Formula, Case, Method, Remark, Thermodynamic threshold (T = 0 K) [eV]
gas-phase dissociative electron attachment e⁻ + AlH2(iBu) → AlH2 + iBu⁻, -, PBE0-D3(BJ)//ωB97X-D3(BJ), not checked against measurements, 3.22
gas-phase dissociative ionization e⁻ + SiBr(OMe)3 → Si(OMe)3 + Br⁺ + 2 e⁻, -, B2GP-PLYP-D3(BJ)//ωB97X-D3(BJ), not checked against measurements, 16.05
the gas-phase dissociative ionization e⁻ + AlMe(tBu) → Al(tBu)⁺ + CH3 + 2 e⁻, -, B2GP-PLYP-D3(BJ)//ωB97X-D3(BJ), not checked against measurements, 8.79
loss of F⁻ from SF5 on gas-phase electron attachment to leave neutral SF4, -, CCSD(T)//ωB97X-D3(BJ), not checked against measurements, -1.73
gas-phase dissociative ionization e⁻ + Si(nPr)Cl2 → SiCl2 + nPr⁺ (rearranged) + 2 e⁻, -, r²SCAN-D4//ωB97X-D3(BJ), not checked against measurements, 9.24
gas-phase dissociative ionization e⁻ + Mo(PhEt)(CO)2 → Mo(CO)2⁺ + PhEt + 2 e⁻, PhEt: ethylbenzene, ωB97M-V//ωB97X-D3(BJ), not checked against measurements; far from the other functionals, 9.70
the gas-phase dissociative ionization e⁻ + RhCp(SMe2) → RhCp⁺ + Me2S + 2 e⁻, -, ωB97M-V//ωB97X-D3(BJ), not checked against measurements; a ground state's spin is unsure, 7.78
the gas-phase dissociative electron attachment e⁻ + Ga(NEt2) → Ga + NEt2⁻, -, r²SCAN-D4//ωB97X-D3(BJ), not checked against measurements, 2.37
gas-phase dissociative electron attachment e⁻ + ZrF(NMe2)2 → ZrF(NMe2) + NMe2⁻, -, r²SCAN-D4//ωB97X-D3(BJ), not checked against measurements; a ground state's spin is unsure, 3.45
gas-phase dissociative ionization e⁻ + Mg(OH)(OiPr) → Mg(OH) + OiPr⁺ (rearranged) + 2 e⁻, -, PBE0-D3(BJ)//ωB97X-D3(BJ), not checked against measurements, 9.48
formation of the P(SH)2⁺/SH⁻ ion pair in electron collisions with free P(SH)3 molecules, -, ωB97M-V//ωB97X-D3(BJ), not checked against measurements, 7.65
gas-phase dissociative ionization e⁻ + 1-C4H8 → CH2CHCH2CH2⁺ (rearranged) + H + 2 e⁻, parent molecule: 1-butene, PBE0-D3(BJ)//ωB97X-D3(BJ), -, 10.79
"dissociative attachment (e + MnH → Mn + H⁻, gas phase)", -, CCSD(T)//ωB97X-D3(BJ), not checked against measurements; a ground state's spin is unsure, 0.84
gas-phase dissociative electron attachment e⁻ + ZnEt(tBu) → Zn(tBu)⁻ + C2H5, -, ωB97M-V//ωB97X-D3(BJ), not checked against measurements, 1.81
the gas-phase dissociative electron attachment e⁻ + TeCl(NHMe) → TeCl⁻ + NHMe, -, B2GP-PLYP-D3(BJ)//ωB97X-D3(BJ), not checked against measurements, -0.08
gas-phase dissociative ionization e⁻ + HfCp2Me → HfCpMe + Cp⁺ + 2 e⁻, -, B2GP-PLYP-D3(BJ)//ωB97X-D3(BJ), not checked against measurements, 13.09
electron-impact fragmentation of CHBr gas into the cation CBr⁺ and the atomic anion H⁻, -, r²SCAN-D4//ωB97X-D3(BJ), not checked against measurements; a ground state's spin is unsure, 11.67
reaction ZnCl2(CO)(g) + e⁻ → ZnCl2⁺(g) + CO(g) + 2e⁻, -, B2GP-PLYP-D3(BJ)//ωB97X-D3(BJ), not checked against measurements, 11.87
reaction SiCl(OSiH3)(g) + e⁻ → SiCl(g) + SiH3O⁻(g), -, ωB97M-V//ωB97X-D3(BJ), not checked against measurements, 2.35
electron-impact fragmentation of InH(OH)2 gas into the cation In(OH)2⁺ and the atomic anion H⁻, -, ωB97M-V//ωB97X-D3(BJ), not checked against measurements, 9.86
gas-phase dissociative electron attachment e⁻ + MnMe2 → MnMe + CH3⁻, -, ωB97M-V//ωB97X-D3(BJ), not checked against measurements; a ground state's spin is unsure, 2.78
formation of the BCl2⁺/NH2⁻ ion pair in electron collisions with free BCl2(NH2) molecules, -, B2GP-PLYP-D3(BJ)//ωB97X-D3(BJ), not checked against measurements, 12.38
gas-phase dissociative electron attachment e⁻ + HfMeF → HfF + CH3⁻, -, r²SCAN-D4//ωB97X-D3(BJ), not checked against measurements; the spin-orbit correction may lower a closed shell slightly too much, 3.07
formation of the SiF⁺/NCO⁻ ion pair in electron collisions with free SiF(NCO) molecules, -, CCSD(T)//ωB97X-D3(BJ), not checked against measurements, 8.71
electron-impact fragmentation of MoCl4I gas into the cation MoCl4⁺ and the atomic anion I⁻, -, B2GP-PLYP-D3(BJ)//ωB97X-D3(BJ), not checked against measurements, 6.68
"e + LuBr3 → Br + LuBr2+ + 2e (dissociative ionization, gas phase)", -, ωB97M-V//ωB97X-D3(BJ), not checked against measurements, 11.40
formation of the BH⁺/OH⁻ ion pair in electron collisions with free BH(OH) molecules, -, ωB97M-V//ωB97X-D3(BJ), not checked against measurements, 13.56
the gas-phase ion-pair formation e⁻ + BBr3(OMe2) → BBr2(OMe2)⁺ + Br⁻ + e⁻, -, CCSD(T)//ωB97X-D3(BJ), not checked against measurements, 6.12
gas-phase dissociative electron attachment e⁻ + EtCpH → EtCp + H⁻, parent molecule: 1-ethylcyclopentadiene, r²SCAN-D4//ωB97X-D3(BJ), not checked against measurements, 2.53
the gas-phase dissociative ionization e⁻ + BH2(AsH3) → BH2 + AsH3⁺ + 2 e⁻, -, CCSD(T)//ωB97X-D3(BJ), not checked against measurements; the neutral has a lower form, 10.73
gas-phase dissociative electron attachment e⁻ + SbH2Ph → SbH2 + Ph⁻, -, ωB97M-V//ωB97X-D3(BJ), not checked against measurements, 1.68
gas-phase dissociative ionization e⁻ + IrCp(N2) → IrCp + N2⁺ + 2 e⁻, -, r²SCAN-D4//ωB97X-D3(BJ), not checked against measurements, 17.41